Simulation summary

## CaSn2Ge2 in P-3m1
r²SCAN results
E_form: -0.2 eV per atom

## Ga2AlAs3 in I-4m2
GGA-PBEsol results
remark: without LO-TO splitting
maximum zone-center phonon frequency (no LO-TO splitting): 373 cm-1

## 6H-SiC in P6_3mc, (11-20) biaxial strain, ε = +2.4%
GFN1-xTB (tight binding) results
elastic strain energy: 17.83 meV atom⁻¹
average of the two in-plane principal stresses (tension taken as positive): 10.24 GPa

## Tl3TaO4 in I-43m
r²SCAN results
hole effective mass m_h* harmonically averaged over directions: 1.481 m0